crystal; symmetry; method; remark; E_mix (ref. Mg₃HgTe₄ and Mg₃HgSe₄, both P4̄3m) [meV atom⁻¹]
Mg3HgTeSe3; R3m; LDA (VWN); doubtful: it includes the strain energy of another functional's geometry; 11.82